crystal; space group; system; method; result
Ir3Ru; No. 69; -; r2SCAN meta-GGA; "lattice parameter a 5.420 angstrom; b-axis length 5.424 angstrom; c lattice constant 7.672 angstrom; crystal density 19.96 g/cm³; mean distance to the closest neighbouring atom 2.710 angstrom; mean Ru–neighbor distance (12 nearest neighbors) 2.712 angstrom"
Hf6Ir5Rh; No. 2; neutral interstitial Hf (Hf_i), 24-atom supercell; r2SCAN meta-GGA; maximum displacement of a host atom from its unrelaxed position 1.108 angstrom